With PET-OMAD-S (machine-learned potential), we obtain for Al₆PAs₅ (Cm) a Debye characteristic temperature from elastic data of 382.4 K.
With HSEsol, we obtain for LiNaB₂C₂ (Pmm2) a Debye characteristic temperature from elastic data of 1088 K.
With MACE-MPA-0 (machine-learned potential), we obtain for Sr2Bi2O4BrCl (Pm) a Debye characteristic temperature from elastic data of 198.5 K.
Calculations on TaNa₃S₄ (I4̄2m) with DFT (PBEsol) yield a Debye characteristic temperature from elastic data of 158.6 K.
With HISS, we obtain for PtNiTi₂Ge₂ (P4̄m2) a Debye characteristic temperature from elastic data of 417.8 K.
Calculations on CuNaRbSb (P2₁/m) with DFT (PBEsol) yield a Debye characteristic temperature from elastic data of 162.5 K.
Calculations on Fe₂Mo₃Cr (Amm2) with MACE-MPA-0 (machine-learned potential) yield a Debye characteristic temperature from elastic data of 448.5 K.
With SevenNet-l3i5 (machine-learned potential), we obtain for Pb₄SnSi (Cm) (remark: doubtful: it relaxed to a cell whose proportions differ from the given one's by over 8%) a Debye characteristic temperature from elastic data of 74.23 K.
With DFT (r2SCAN), we obtain for Rb₄Cs₄TeSe₃ (I4mm) a Debye characteristic temperature from elastic data of 114.0 K.
Calculations on In₂Ni₃Co₃ (Fmmm) with SevenNet-0 (machine-learned potential) yield a Debye characteristic temperature from elastic data of 324.9 K.
With PET-OMat-S (machine-learned potential), we obtain for W₂VHfO₁₀ (Cm) a Debye characteristic temperature from elastic data of 439.7 K.
Calculations on CdZnK₆H₁₀ (I4̄2m) with PET-OMAD-S (machine-learned potential) yield a Debye characteristic temperature from elastic data of 295.4 K.
Calculations on AgMo₅ (P2/m) with DFT (PBEsol) yield a Debye characteristic temperature from elastic data of 365.2 K.
Calculations on PtNi₄Pd₄ (I4/mmm) with EAM (force field) yield a Debye characteristic temperature from elastic data of 297.3 K.
With DFT (PBEsol), we obtain for GaIrSrBa (Cm) a Debye characteristic temperature from elastic data of 106.3 K.
With DFT (PBEsol), we obtain for SnPt2STe4Se (Cm) a Debye characteristic temperature from elastic data of 194.9 K.
Calculations on Nb₃TaO₈ (Immm) with DFT (PBEsol) yield a Debye characteristic temperature from elastic data of 556.7 K.
With DFT (PBEsol), we obtain for Ga₅NiSc₆ (Cmmm) a Debye characteristic temperature from elastic data of 340.7 K.
With DFT (PBEsol), we obtain for GaMn₂Mo (Fm3̄m) a Debye characteristic temperature from elastic data of 483.3 K.
Calculations on Cd3Zn3Te4Se2 (Cm) with PET-OMat-S (machine-learned potential) yield a Debye characteristic temperature from elastic data of 191.3 K.
With DFT (PBEsol), we obtain for Au2In2Bi (Cmc21) a Debye characteristic temperature from elastic data of 129.9 K.
Calculations on Bi₃Cs₃S₃TeSe₂ (Cm) with hybrid DFT (HSE06) yield a Debye characteristic temperature from elastic data of 178.1 K.
Calculations on VAlO₄ (Cmcm) with DFT (r2SCAN) yield a Debye characteristic temperature from elastic data of 679.2 K.
With SevenNet-0 (machine-learned potential), we obtain for LaY5Ir2O14 (C2/m) a Debye characteristic temperature from elastic data of 431.4 K.